At the r2SCAN level, monoclinic MnFe3VO8 [Cm, no. 8] shows a V/N of 11.1 Å³ per atom.